Computed values

crystal  theory  remark  ΔΦ at 1/4 ML [eV]
atomic oxygen on the Tc monolayer supported on Au(111)  HSE06 (VASP)  may be unconverged  -0.64
oxygen on Zn(0001) at -4.9% strain  r2SCAN (our DFT code)  may be unconverged  1.26